r²SCAN+rVV10 predicts that hexagonal dinickel phosphide has a net magnetization of 0.00 μB per atom.